Simulation summary

formula	symmetry	system	functional	remark	result
ZnMnO2	P41212	-	a study of an altermagnet's splitting in HSE06 (with r2SCAN+U's k-mesh correction)	from a coarse k-mesh	mean AM spin splitting at the HSE06 level 0.021 eV
AlVF6	R-3	-	r²SCAN	-	net spin moment 0.25 μ_B/atom
SrAgF4	I4/mcm	-	r²SCAN	-	ΔHf -2.80 eV/atom
NiMnF8	Imm2	-	r2SCAN+U	-	mass density 3.99 g/cm3; E_compound − E_competing phases 45 meV/atom
AgCuCoF6	Pc	-	r2SCAN+U	-	net spin moment 0.00 μ_B/atom
Li2ZnSn	Fm-3m	-	the RPA on formation and cohesion (on PBEsol's orbitals)	from white Sn	ACFDT-RPA formation energy -0.28 eV/atom
YPtIn	Pnma	-	PBE	-	V/N 22.2 Å³ per atom
Co3S4	Fd-3m	-	r²SCAN	-	net spin moment 0.00 μ_B/atom
lithium tellurate	Imma	-	r2SCAN+rVV10	-	calculated band-gap energy 2.47 eV
RbLiMgI4	I-4	compare: mixture	LDA against the same mixture	-	LDA decomposition energy (compound minus competing-phase mixture) 24 meV/atom
BiAs	R3m	-	vdW-DF-cx	-	V/N 27.4 Å³ per atom
Eu2VI6	R-3	-	PBE	-	net spin moment 1.89 μ_B/atom
Rb2GeBr4	I4/mmm	-	r²SCAN	-	calculated band-gap energy 1.31 eV
alpha-sodium ferrite	R-3m	-	harmonic phonons (r2SCAN+U, with PBE+U's Born charges)	-	r2SCAN+U frequency of the lowest zone-center optical mode (imaginary reported as negative) 176 cm-1; highest Γ-point phonon frequency without LO-TO splitting (r2SCAN+U) 550 cm-1; lowest vibrational frequency among modes that double the unit cell (r2SCAN with Hubbard U, negative for an unstable mode) 86 cm-1; frequency of the most unstable phonon mode from r²SCAN+U (negative, or 0 if all modes are stable) 0 cm-1; maximum phonon frequency (r2SCAN+U) 586 cm-1; r²SCAN+U mean phonon frequency ⟨ω⟩ 326 cm-1
Y5Bi3F	P63/mcm	-	r²SCAN	the magnetic order is undecided	net spin moment 0.00 μ_B/atom
KSnON	P3m1	-	r2SCAN+rVV10	-	mass density 4.63 g/cm3; cohesive energy of the solid 3.82 eV/atom
SmZn5	P6/mmm	-	PBE	-	bulk modulus B 78 GPa
TiFe2SiB	Cmcm	-	r²SCAN	-	V/N 12.0 Å³ per atom
CrVCl4	C2/c	-	r2SCAN+U	-	largest atomic magnetic moment 3.45 Bohr magnetons; Js 0.00 T; energy of the lowest non-ferromagnetic order relative to the ferromagnetic state -18.2 meV per magnetic atom
Bi6Cd3Te2Cl8	C2/m	-	HSE06	-	calculated band-gap energy 1.26 eV
TlCu(SO4)2	P-3	-	r²SCAN	the magnetic order is undecided	largest atomic magnetic moment 1.04 Bohr magnetons; Js 0.14 T; energy of the lowest non-ferromagnetic order relative to the ferromagnetic state 0.0 meV per magnetic atom
KLuTe2	P63/mmc	-	HSE06	-	calculated direct gap Eg^dir 3.00 eV; mass density 5.59 g/cm3; E_compound − E_competing phases 6 meV/atom
Pa2IrAs	R-3m	-	r²SCAN	-	V/N 23.7 Å³ per atom
GaNbMoO7	R3m	-	r²SCAN	-	V/N 20.3 Å³ per atom
Mg2MnWO6	R3	-	r2SCAN+U	-	V/N 10.8 Å³ per atom
Cs2MgGeS4	C2	-	PBE	-	mass density 3.00 g/cm3; E_compound − E_competing phases 2 meV/atom; cohesive energy of the solid 3.46 eV/atom
bismuth manganite	R3c	-	r²SCAN	-	V/N 12.3 Å³ per atom
La3NbO6	R-3c	-	PBE	-	calculated band-gap energy 0.00 eV
Ba2YGaTe5	Ima2	-	r²SCAN	-	ΔHf -1.48 eV/atom
RaSr2Bi2	Pnma	-	HSE06	-	calculated direct gap Eg^dir 0.47 eV
CeRhCu	Pnma	-	r²SCAN	the magnetic order is undecided	net spin moment 0.12 μ_B/atom
PbSnS2	Cm	-	r2SCAN+rVV10	-	ΔHf -0.59 eV/atom